| Compound | Case | Theory | N(E) within ~0.2 eV of E_F [states/eV per atom] | Spin polarization near the Fermi level [%] | Largest atomic spin magnetic moment [μB] |
|---|---|---|---|---|---|
| orthorhombic dicobalt silicide (010) | 3.7 Å slab | PBE | 1.105 | -42.93 | 1.307 |